[r2SCAN meta-GGA] Li2HgGeSe4 [Pmn21]: net spin moment = 0.0 μB per atom